DFT results

Al6Re (Cmcm) (stoichiometric compound) was studied in r²SCAN + transition-state theory with r²SCAN vibrations (remark: this method missed its lab check on diffusion in compounds; a lower path may exist), where its diffusion activation energy Q of Al along [100] for net transport, not tracer diffusion, at 300 °C equals 1.98 eV, its log₁₀ of the a-axis Al diffusivity for net mass transport (not the tracer diffusivity) in cm²/s at 100 °C equals -28.9, its log₁₀ of the a-axis Al diffusivity for net mass transport (not the tracer diffusivity) in cm²/s at 300 °C equals -19.6, its log₁₀ of the a-axis Al diffusivity for net mass transport (not the tracer diffusivity) in cm²/s at 400 °C equals -17.0, its Arrhenius prefactor of the a-axis net-transport (non-tracer) diffusivity of Al equals 0.007 cm²/s and its ΔV* for Al diffusion ∥ a (net transport, not tracer) equals -0.04 atomic volumes.
Within HSE06 on r²SCAN geometries, an O atom (bonded to 4 Zn; 3.99 Å from the defect) at interstitial H (charge +1; as a hydroxyl; nearest metals Zn at 2.3 Å, Zn at 2.3 Å, Zn at 2.4 Å, Zn at 2.6 Å and Zn at 2.9 Å) in a-Ga-Zn-O (cation ratio Ga:Zn = 1:5) (remark: such values missed their lab check; a learned potential made the glass) is found to have a C_Q(¹⁷O) of 1.67 MHz.
A phosphorus–oxygen defect pair (P_Ge–O_i) in zinc blende Si0.5Ge0.5 (an ordered alloy, charge 0, spin 1/2, about Cs symmetry, nucleus: Si with 4 Ge at 2.40 to 2.41 Å, 5.98 Å from the atom with the most spin, mean of 2 alike) was studied in r²SCAN on HSE06 geometries (remark: this charge is never the stable one; probably depends on the cell's size; sensitive to the k-mesh), where its spin density integrated over the atom's Voronoi cell equals 0.019 electrons.
Al(CH3CH(CH3)O)(CH3)2 + HBr → Al(CH3CH(CH3)O)(CH3)Br + CH4 (gas phase) was studied in transition-state theory with Eckart tunneling on ωB97M-V//ωB97X-D3(BJ) (remark: this method missed its lab check on rates), where its log10(k∞/k_coll) at 100 °C equals -6.1, its log10(k∞/k_coll) at 200 °C equals -5.8, its log10(k∞/k_coll) at 300 °C equals -5.5 and its log10(k∞/k_coll) at 400 °C equals -5.3.